According to ωB97X-D3(BJ), an intermediate of the gas-phase ligand exchange Al(C2H5)2F + Zn(C2H5)2 → Al(C2H5)3 + Zn(C2H5)F (singlet, with both the old and the new bonds, off the path) has an aluminum–fluorine distance for the bond that the reaction cleaves of 1.76 angstrom, a bond order (Mayer) of the Al–F bond broken on going from reactants to products of 0.71, a zinc–carbon distance for the bond that the reaction cleaves of 2.08 angstrom, a bond order (Mayer) of the Zn–C bond broken on going from reactants to products of 0.65, an aluminum–carbon distance for the bond that the reaction forms of 2.22 angstrom and a Mayer bond order (MBO) of the Al–C bond created during the reaction of 0.44. At the ωB97X-D3(BJ) level, the transition state of the gas-phase ligand exchange ReF6 + Al(CH3)2Cl → ReClF5 + Al(CH3)2F (doublet path, step 1 of 2) shows an aluminum–fluorine distance for the bond that the reaction forms of 1.97 angstrom and a Mayer bond order (MBO) of the Al–F bond created during the reaction of 0.35. According to ωB97X-D3(BJ), the activated complex through which MoOF4 and Al(C2H5)3 exchange ligands in the gas phase to form MoO(C2H5)F3 and Al(C2H5)2F (step 2 of 2 on the singlet surface) has an aluminum–fluorine distance for the bond that the reaction forms of 1.71 angstrom and a Mayer bond order (MBO) of the Al–F bond created during the reaction of 0.80. According to ωB97X-D3(BJ), the activated complex through which Ir(CH3)F5 and Al(CH3)3 exchange ligands in the gas phase to form Ir(CH3)2F4 and Al(CH3)2F (quartet path, step 2 of 2) has an aluminum–fluorine distance for the bond that the reaction forms of 1.73 angstrom and a Mayer bond order (MBO) of the Al–F bond created during the reaction of 0.81.